{"formula": "KTl2AgH4", "sg": "Imm2", "xc": "WC", "formation energy [eV/atom]": 0.14}
{"formula": "trigonal Al3 Zn2", "sg": "P-3m1", "xc": "PBEsol", "formation energy [eV/atom]": 0.04}